First-principles data

crystal & system & theory & remark & result \\
\hline
one added water molecule (whole or as two hydroxyls) in amorphous InGaZnO4 of low density (4.75 g/cm³) & at a site beside a void where it rests at charge 0 as two hydroxyls, with O bonded to Zn at 2.08 Å, Zn at 2.13 Å, Zn at 2.16 Å, and O bonded to Zn at 1.99 Å, In at 2.12 Å, Fermi level at the conduction band minimum, against water vapour & r²SCAN & a learned potential made the glass; not checked against measurements, and a related check on crystals missed; without dispersion; one site in one model & formation energy of the defect in the 0 charge state -2.38 eV \\
W(110) with adsorbed AlH3Cl & - & rev-vdW-DF2 & this method missed its lab check & formation energy w.r.t. Al(s) + HCl(g) + H2(g) -4.06 eV \\
CN(ads) on Mo5Si3(110) with Si termination & - & r2SCAN+rVV10//rev-vdW-DF2 & the same calculation in rev-vdW-DF2 missed its lab check & E_f [CH4(g)/NH3(g)/H2(g) reference] 2.22 eV \\
Mo(CH3)Cp2Cl adsorbed on Mo(110) & - & r2SCAN+rVV10//rev-vdW-DF2 & the same calculation in rev-vdW-DF2 missed its lab check; some starts fell apart, so it may be short-lived & reaction energy to form it from solid molybdenum and gaseous CH4, HCl and H2 7.48 eV \\
RuCl2(CO)* on I-precovered Ru(0001), 4.9 I nm⁻² & slab area 1.02 × 10⁻¹⁴ cm² per cell & rev-vdW-DF2 & this method missed its lab check on clean surfaces & reaction energy of formation from solid ruthenium and the gases CH4, H2O, HCl and H2 0.13 eV \\
O at an interstitial site in amorphous In-Ga-Zn oxide (In:Ga:Zn = 2:1:2 at. ratio) & peroxo site (q = 0 geometry), O(1)–Zn 1.94/1.95 Å, O(2)–Ga 1.90 Å, O(2)–Zn 2.10 Å, E_F = E_CBM, vs. ½O2 & DD-PBE0 & a learned potential made the glass; not checked against measurements, and a related check on crystals missed; one site in one model & formation energy of the defect in the 0 charge state 0.74 eV; formation energy of the defect in the -2 charge state -1.31 eV \\
Sc(acac)2 adsorbed on Al/Sc-terminated Al3Sc(111) & acac: acetylacetonate & r2SCAN+rVV10//rev-vdW-DF2 & the same calculation in rev-vdW-DF2 missed its lab check & reaction energy to form it from solid scandium and gaseous CH4, H2O and H2 5.33 eV \\
Mo(N(CH3)2)2 adsorbed on Si-terminated tetragonal MoSi2(112) & - & r2SCAN+rVV10//rev-vdW-DF2 & the same calculation in rev-vdW-DF2 missed its lab check & reaction energy to form it from solid molybdenum and gaseous CH4, NH3 and H2 1.56 eV \\
F_O in a-Ga2O3 & in place of an O atom that had three Ga neighbors at 1.79, 1.86 and 1.98 Å, Fermi level at the bottom of the conduction band, with 1/2 F2 and 1/2 O2 as references & HSE06 (relaxed in HSE06) & a learned potential made the glass; not checked against measurements; one site in one model & formation energy of the defect in the +1 charge state 0.42 eV \\
NH2NH adsorbed on Rh(111) precovered with 3.0 CH2CHCH2 per nm² & 1.01 nm² cell & optB88-vdW//rev-vdW-DF2 & the same calculation in rev-vdW-DF2 missed its lab check on clean surfaces & reaction energy of formation from gaseous NH3 and gaseous H2 0.94 eV; weakening of adsorption relative to the clean surface (positive if weaker) 0.47 eV \\
atomic H adsorbed on Ir(111) precovered with 3.9 C per nm² & 1.03 nm² cell & RPBE//rev-vdW-DF2 & the same calculation in rev-vdW-DF2 missed its lab check on clean surfaces; the layer rearranges into a lower form than its reference; the search may have missed a lower arrangement of the layer & reaction energy of formation from gaseous H2 -0.22 eV; weakening of adsorption relative to the clean surface (positive if weaker) 0.16 eV \\
N on O's site in amorphous In-Zn oxide (In:Zn = 5:1) & at an O site originally bonded to Zn at 1.97 Å, Zn at 2.01 Å, In at 2.16 Å, In at 2.18 Å, Fermi level at the conduction band minimum, against ½N2 and ½O2 & HSE06 & a learned potential made the glass; not checked against measurements, and a related check on crystals missed; a single hole may be bound too weakly; one site in one model & formation energy of the defect in the 0 charge state 4.93 eV \\